First-principles data

Au2In2BiSb (P-4m2), ε_biax = +2% in the (001) plane / r2SCAN+SOC / volume 26.2 Å³/atom
CaZnGa2Al (I-4m2) / PBEsol / volume 18.8 Å³/atom